Crystal, Space group, System, Method, Remark, Defect formation energy [eV]
SiGe7, P3m1, "neutral Ge-on-Si antisite, 72-atom cell, Si-rich", GGA-PBE, doubtful: it includes the strain energy of another functional's geometry, -0.04
GeSiO4, P21/c, "neutral Ge-on-Si antisite, 36-atom cell, from the pure elements", revPBE, doubtful: it includes the strain energy of another functional's geometry, 2.95
hexagonal HfZr, P-6m2, "neutral missing hafnium atom, zirconium-rich, 36 atoms/cell", PET-OMAD-S (machine-learned potential), -, 2.19
wurtzite tin carbide, -, "neutral interstitial tin, carbon-rich, 36 atoms/cell", MACE-MPA-0 (machine-learned potential), -, 3.69
trigonal Zn2SeS, P3m1, "neutral missing sulfur atom (site 2 of 2), relative to the pure elements, supercell of 32 atoms", GGA-PBEsol, -, 3.79
monoclinic GeSi2O6, C2, "neutral copper at an interstitial site, relative to the pure elements, supercell of 36 atoms", r²SCAN, -, 3.44
hexagonal CdZn5, P-6m2, "neutral missing cadmium atom, cadmium-rich, 24 atoms/cell", revPBE+D3(BJ), doubtful: it includes the strain energy of another functional's geometry, 0.34
trigonal SnGeSe4, P-3m1, "neutral missing selenium atom (next to 3 Ge), relative to the pure elements, supercell of 24 atoms", r²SCAN+D3(BJ), -, 0.99
LaAuAl3, I4mm, "neutral Al-on-Au antisite, 25-atom cell, from the pure elements", GGA-PBE, doubtful: it includes the strain energy of another functional's geometry, 1.25
hexagonal WMoS2Te2, P-6m2, "neutral antisite molybdenum on the tellurium sublattice, -1.6% biaxial strain in the (0001) plane of the ordered structure, 24-atom supercell, referenced to the pure elements", GGA-PBE, doubtful: it includes the strain energy of another functional's geometry, 3.17
ε-tantalum mononitride, P-62m, "neutral missing tantalum atom (6-fold site), nitrogen-rich, 36 atoms/cell", GGA-PBE, -, 1.13
tetragonal sodium hydride, I4/mmm, "neutral interstitial hydrogen, +0.5% biaxial (001) strain, 32-atom supercell, H-rich conditions", PBE+D3, doubtful: it includes the strain energy of another functional's geometry, 1.88